CsTaWO5F2 (P1) was studied in r²SCAN+rVV10, where its net magnetization equals 0.00 μB/atom.
triclinic Na₂Y₁₄IrO₁₄I₁₉ (P1̄) was studied in r²SCAN, where its net magnetization equals 0.00 μB/atom.